Formula & Case & Method & Remark & Result \\
\hline
SiCl4 adsorbed on Rh(211) & - & r²SCAN+rVV10//rev-vdW-DF2 & the same calculation in rev-vdW-DF2 missed its lab check on binding energies; the slab's lower magnetic state isn't used & harmonic free energy of adsorption at 10 Pa and 200 °C 0.11 eV; harmonic free energy of adsorption at 10 Pa and 300 °C 0.34 eV; harmonic free energy of adsorption at 10 Pa and 400 °C 0.57 eV \\
the aqueous cleavage of the Si-Cl bond of Si(OH)3-Cl by HF2⁻ & 3 further explicit waters, etchant at 1 mol/L, associative path & r²SCAN-D4/SMD//B3LYP-D4 & this method missed its lab check; the change with temperature is unreliable & log10 of the Eyring rate constant per bond (s⁻¹) at 80 °C and 1 M etchant 7.8 \\
amorphous In-Ga-Zn oxide (In:Ga:Zn = 4:1:1) & O atom (bonded to 3 In and 1 Zn; 3.45 Å from the defect) at interstitial H (charge +1; as a hydroxyl; nearest metals Zn at 2.2 Å, Zn at 2.3 Å, In at 2.7 Å, In at 2.7 Å and In at 2.8 Å) & LAK on r²SCAN geometries & such values missed their lab check; a learned potential made the glass; includes a lasting rearrangement of the glass & C_Q (e²qQ/h) of ¹⁷O 1.82 MHz \\
bare m-HfO$_{2}$($\bar{1}$11) surface & one impact of a neutral 5 eV F atom, incident along the normal, aimed at a point 0.1 Å from the highest Hf atom, on a line that passes 1.69 Å from O at the top and 0.10 Å from Hf 0.9 Å below the top, slab at 0 K, depths below the host's highest atom, negative above it & r²SCAN molecular dynamics & the total energy wasn't well conserved; one trajectory, not a mean & kinetic energy of the impinging particle at a simulation time of 1.2 fs 5.18 eV; kinetic energy of the impinging particle at a simulation time of 9.9 fs 5.33 eV; kinetic energy of the impinging particle at a simulation time of 18.3 fs 5.86 eV; kinetic energy of the impinging particle at a simulation time of 26.2 fs 6.64 eV; kinetic energy of the impinging particle at a simulation time of 34.9 fs 0.37 eV; kinetic energy of the impinging particle at a simulation time of 38.9 fs 1.87 eV \\
hydroxylated α-Al2O3(0001), with 15.3 bridging OH per nm² & band of the bend of OH bonded to two Al (mixed with the bend of OH bonded to two Al and Mo; the 2nd highest in wavenumber of 4 such; 2 modes per cell) at the reacting site after the step O-H* + MoOCl4 → O-MoOCl3* + HCl, 1.4 nm² cell & rev-vdW-DF2 & not checked against measurements; the product may have lower forms & out-of-plane IR intensity per cell 25 km/mol \\
amorphous In-Ga-Zn oxide (In:Ga:Zn = 2:1:3) & Zn atom (bonded to 5 O; 3.11 Å from the defect) at an O vacancy (charge +2; the missing O was bonded to 2 In and 2 Zn; nearest metals Zn at 2.5 Å, Zn at 2.5 Å, In at 2.5 Å, In at 3.0 Å and Zn at 3.1 Å) & r2SCAN & such values missed their lab check; a learned potential made the glass & nuclear quadrupole coupling constant C_Q of ⁶⁷Zn 14.7 MHz; EFG asymmetry parameter η 0.33 \\
ZrO$_{2}$, antipolar o-phase (Pbca), Mo on 12.5% and compensating vacancies on 6.25% of cation sites & zero stress, one Zr$_{26}$Mo$_{4}$O$_{64}$ special quasirandom structure (SQS) & LDA & not checked against measurements & total energy relative to the ferroelectric orthorhombic phase (Pca21) 1.7 meV per formula unit \\
breaking of the Si-N bond of the SiN_x model cluster Si(NH$_{2}$)$_{2}$F-NHSiH$_{3}$ by the H$_{3}$PO$_{4}$/H$_{3}$O⁺ pair in water & 1 M pre-complexed etchant, +3 explicit H2O, associative route, alternative to the lowest route found & ωB97M-V/SMD//B3LYP-D4 & this method missed its lab check; ωB97M-V's Si-N barriers are far below those from measured etch rates & ΔG‡(25 °C, largest rise from reactants or any earlier minimum) 53.6 kJ/mol \\